Calculated properties

crystal; symmetry; theory; Ni magnetic moment [Bohr magnetons]; S magnetic moment [Bohr magnetons]
tetragonal NiGaS₂; P4̄m2; r2SCAN; 0.87; 0.06